Calculated properties

Crystal, System, Theory, Remark, "Core-level As 3d5/2 binding energy (from the vacuum level of the adsorbate-free surface, calibrated to one measured line) [eV]"
"bare, unpassivated (110) In0.5Ga0.5As", "surface As atom (bonded to 2 Ga and In, and to Ga of the adsorbate; 0.4 Å below the adsorbate-free surface's top heavy atom) beside reacted GaMe3 (split into C2H6Ga (on As) and CH3 (on Ga)), at a coverage of 0.69/nm²", PBEsol ΔSCF on r²SCAN+rVV10 geometries, "its lab check passed, but had no case like this; the alloy is an ordered stand-in; its calibration, in a metal, may not carry over; other products may be lower", 45.74